Simulation summary

[GGA-PBEsol] Mn3NCl3 (space group Pm-3m, no. 221): net moment = 2.0 μB/atom
[LDA] B8 iron(II) oxide, uniaxial strain ∥ [11-20]: +4.5%, transverse dimensions constant: net moment = 0.0 μB/atom
[GGA-PBEsol] TiCo (space group Pm-3m, no. 221): net moment = 0.3 μB/atom
[r²SCAN] Ti5Cr2N7 (space group C2/m, no. 12), ordered C2/m structure with 33% unlike-atom pairs: net moment = 0.3 μB/atom
[r²SCAN] Sr2MnBiO6 (space group Fm-3m): net moment = 0.0 μB/atom
[GGA-PBEsol] CoFe (space group R-3m): net moment = 1.9 μB/atom; vs experimental value: CoFe (CuZn type, Pm-3m): saturation moment per atom = 2.35 μB (0 K, ordered state)
[LDA] MoVS3Te (space group P3m1, no. 156): net moment = 0.0 μB/atom
[GGA-PBE] TiAu2 (space group I4/mmm, no. 139), +0.8% (001) biaxial strain: net moment = 0.1 μB/atom
[PBE+U] CrTa2VO8 (space group Cmmm, no. 65): net moment = 0.0 μB/atom
[GGA-PBEsol] CoNiCu2 (space group Pmm2, no. 25): net moment = 0.5 μB/atom
[GGA-PBEsol] Cu2ZnSnO4 (space group P-3m1, no. 164), -2.4% (0001) biaxial strain (remark: doubtful): net moment = 0.1 μB/atom
[WC+U] manganese selenide (space group R-3m, no. 166), using the MnS cell parameters: net moment = 0.0 μB/atom